Simulation summary

| formula | space group | method | volume [Å³/atom] |
|---|---|---|---|
| Pt-Cu-Ag-Bi compound Pt4Cu3AgBi8 | P-3m1 | r2SCAN | 23 |